compound; space group; system; functional; largest long-lived d-shell local moment in the paramagnetic state [μB]; max. instantaneous d moment [μB]; ratio of the quasiparticle effective mass to the band mass
RuGe; P63/mmc, No. 194; initially NiAs-type; PBEsol+DMFT; 0.136; 1.450; 1.211